Computed values

[RPBE at r²SCAN's lattice] m-HfO2, H_i, charge state +1, C1 symmetry: length of the defect's H-O bond = 0.984 Å, H···O distance from the defect H atom to the nearest acceptor it points toward = 1.926 Å
[HSE06 at r²SCAN's lattice] tetragonal HfSiO4 [I41/amd], (Y_Hf + H_i) complex, charge state 0, C1 symmetry: length of the defect's H-O bond = 0.987 Å, H···O distance from the defect H atom to the nearest acceptor it points toward = 1.915 Å